Calculations on Mg8IrAg2 [C2/m] with r²SCAN yield an interband ε2 (3 eV) of 8.9 and an interband ε2 (5 eV) of 2.8.

Calculations on Sc6Ni5Cu [Cmmm, orthorhombic] with r²SCAN yield an interband ε2 (0.5 eV) of 20, an interband ε2 (0.75 eV) of 14, an interband ε2 (1 eV) of 14, an interband ε2 (1.25 eV) of 9.0, an interband ε2 (1.5 eV) of 6.2 and an interband ε2 (2 eV) of 6.5.